DFT results

SnSiC$_4$P$_8$ (space group P-43m) / DFT-PBEsol / E$_f$: 1.49 eV/atom
PbSnTe$_2$ (space group Amm2) / TPSS (remark: doubtful: it includes the strain energy of another functional's geometry) / E$_f$: -0.33 eV/atom